Task: estimate the SevenNet-0 (machine-learned potential) result for CsRbO2 [Imm2, orthorhombic].
Answer: lowest q = 0 optical phonon frequency ν_opt (minus sign if imaginary) 75.66 cm^-1

Task: estimate the PBE result for VNbC2 [P-6, hexagonal] (remark: doubtful: it includes the strain energy of another functional's geometry).
Answer: formation enthalpy -0.01 eV/atom

Task: estimate the r2SCAN result for the (010) WZrSi2 surface [Pmc21, orthorhombic] (14.9-Å-thick slab).
Answer: workfunction 3.43 eV

Q: What does AM05 give for a neutral Mg vacancy (VMg) in MgSiO3 [R32, rhombohedral] (supercell of 40 atoms)?
A: The cell spin magnetic moment is 2 μB and the largest atomic spin magnetic moment is 0.362 μB.

Task: estimate the r2SCAN+rVV10 result for a neutral Nb vacancy (VNb) (site 2 of 4) in Nb4WCN4 [P3m1, trigonal] (supercell of 40 atoms).
Answer: density of electronic states g(E) within roughly 0.4 eV on either side of the Fermi level 0.145 states/eV per atom

Q: What does PBE+rVV10L give for LaScTaNbO8 [C2, monoclinic] (remark: doubtful: it includes the strain energy of another functional's geometry)?
A: The mixing enthalpy with respect to C2 LaScNb2O8 and C2 LaScTa2O8 is -0.132 meV/atom.

Task: estimate the PW91 result for Mg2CdZnO4 [Cm].
Answer: calculated widest gap in the density of states around E_F 1.383 eV and calculated energy separation between the highest filled and lowest empty states 1.383 eV

Q: What does PBE+D3(BJ) give for a sheet of W2Se3Te [C2/m] (1 layer)?
A: The average nearest-neighbor distance is 2.569 Å, the thickness t measured between outermost atomic centres is 3.585 Å, the unit-cell edge length a is 3.342 Å and the b is 5.775 Å.